DFT results

anatase TiO₂ co-doped with 4 Mg and 8 Ta on Ti sites per 12 formula units, stress-free, lowest-energy arrangement identified / HSE06 on r2SCAN+rVV10 geometries (remark: the same calculation in r2SCAN+rVV10 missed its lab check; these methods wrongly put other TiO2 phases below rutile) / energy relative to the rutile phase: 23.1 meV per formula unit
MoF₆* + Al* → MoF₅* + AlF* on Mo(111) / optB88-vdW//rev-vdW-DF2 (remark: the same calculation in rev-vdW-DF2 missed its lab check; further bonds break past the saddle) / activation barrier from the separately adsorbed reactants: 0.65 eV